A substitutional Pt impurity at the Zn site (PtZn) in ZnInGaO₄ (R3m) (ordered cell, defect charge +2, 2S = 2) was studied in HSE06 hybrid DFT (remark: its small supercell probably lowers the symmetry), where its minimum principal value of the onsite force-constant tensor Φ_ii of the platinum atom equals 17.0 eV/Å², its middle eigenvalue of the on-site force-constant matrix of Pt equals 19.6 eV/Å² and its Pt self-force constant along the stiffest principal axis equals 35.2 eV/Å².
A substitutional Pt impurity at the C site (PtC) in 4H-SiC (4H polytype, quasicubic carbon site, +2 charge state) was studied in DFT (PBEsol) (remark: from a small supercell, whose images affect the defect strongly), where its minimum principal value of the onsite force-constant tensor Φ_ii of the platinum atom equals 19.3 eV/Å², its middle eigenvalue of the on-site force-constant matrix of Pt equals 19.3 eV/Å² and its Pt self-force constant along the stiffest principal axis equals 21.8 eV/Å².